rSCAN gives RuPtPdNi₅ (P4/mmm) a N(E) within ~0.2 eV of EF of 1.431 states/eV per atom.
HSE06+D3 predicts that C₄H₆Cl₁₀Ge₄ (P-1) (under uniaxial strain of +1% in the [010] direction) has an atomic volume of 20.7 Å3/atom.
LDA predicts that CoNi₂ (Cmcm) (remark: doubtful: it includes the strain energy of another functional's geometry) has an E_form of 0.01 eV atom⁻¹.
GGA-PBEsol predicts that Cs₂CoSeSF (Cm) (remark: doubtful: it relaxed to a cell whose proportions differ from the given one's by over 8%) has a mh* (harmonic average over directions) of 2.620 m₀, a Voigt–Reuss–Hill shear modulus of 27.67 GPa, a Hill-averaged Young's modulus of 70.54 GPa, an elastic stiffness constant C11 of 95.46 GPa and an elastic stiffness constant C12 of 31.31 GPa.
LDA (VWN) predicts that Co₄Ag₃Al (Cm) has a calculated band gap Eg of 0.00 eV.
WC predicts that CaMnO₂ (P4/mmm) (FM configuration) has a net magnetization of 0.83 μB/atom.
r²SCAN+rVV10 predicts that rammelsbergite (NiAs2) (Pnnm) (+0.75% biaxial strain in the (001) plane) has a N(E) within ~0.2 eV of EF of 0.380 states/eV per atom, an elastic strain energy of 1.056 meV per atom and a mean biaxial stress (tension positive) of 1.411 GPa.
PBEsol+DMFT gives FeCo₃Ni₃ (R3m) a long-time d-shell moment in the paramagnet (maximum over sites) of 1.517 μB, a largest instantaneous d-shell moment m_inst of 2.259 μB and a ratio of the quasiparticle effective mass to the band mass of 2.353.
GGA-PBEsol predicts that Co₅PdAl₆ (Cmmm) (under uniaxial strain of +1% in the [010] direction) has an atomic volume of 11.8 Å3/atom.
HSE06+D3(BJ) predicts that palladium diselenide (PdSe₂) (Pa-3) has a calculated band gap Eg of 0.00 eV. Experiment gives PdSe2 (orthorhombic, Pbca) a band gap of 0.4 eV (polycrystal, thermal gap, p-type).
r²SCAN-L gives BaAlO3 (Pm-3m) (on the lattice of BaInO3) a calculated band gap Eg of 0.00 eV.
HSE06 predicts that Ca₂VCrF₁₀ (P-1) (under 6 GPa) has a lattice parameter along the a axis of 5.153 Å, a b-axis lattice constant of 5.482 Å, a cell length c of 7.449 Å, a density of 3.436 g/cm3, an average distance from each atom to its closest neighbor of 1.926 Å and an average of the 6 shortest interatomic distances from the V site of 1.916 Å.
r²SCAN gives MnZnGa4O8 (F-43m) (-1% biaxial strain in the (111) plane) an atomic volume of 10.5 Å3/atom.
HSE06@PBE predicts that zinc telluride (ZnTe) (P6₃mc) has a calculated band gap Eg of 2.11 eV. Experiment gives ZnTe (zinc blende, F-43m) a band gap of 2.25 eV.
LDA predicts that Ca₂AlNbO₆ (Fm-3m) has a mh* (harmonic average over directions) of 1.139 m₀.
GGA-PBEsol predicts that MgCd₂HgS₄ (P3m1) has a bulk modulus of 60 GPa.
MACE-MPA-0 (machine-learned potential) gives HfZr₂CrC₄ (C2/m) an E_form of -0.55 eV atom⁻¹.
HSE12 predicts that In2Te3 (Cmc21) (+1% biaxial strain in the (001) plane, other dimensions held) has a calculated minimum vertical band gap of 1.217 eV. When unstrained In2Te3 (F-43m) is measured, the smallest direct gap is 1.14 eV (298 K).
GGA-PBEsol predicts that SrYAgSe₃ (Cmcm) (biaxial ε∥ = +1.5%, (100) plane) has an atomic volume of 25.2 Å3/atom.
r²SCAN gives Mg₄MnCd₃S₄Te₄ (Cm) (+4.5% strain along [010], no Poisson relaxation) an average distance from each atom to its closest neighbor of 2.594 Å, a smallest first-neighbour distance of magnesium of 2.462 Å and a maximum first-shell Mg–neighbour separation r_max of 2.827 Å.
PBE0 gives silver tantalate (AgTaO₃) (C2/m) a calculated minimum vertical band gap of 4.331 eV and a median optical transition energy of 9.830 eV.
GFN1-xTB (tight binding) gives NbS2 (R-3m) an elastic stiffness constant C44 of -24.29 GPa.
HSE06+D3(BJ) predicts that silver tetrachlorogallate (AgGaCl₄) (P-1) has a calculated band gap Eg of 4.64 eV.
HSE06+D3 predicts that C₂₄H₂₀Si (P-42₁c) has a calculated minimum vertical band gap of 5.173 eV.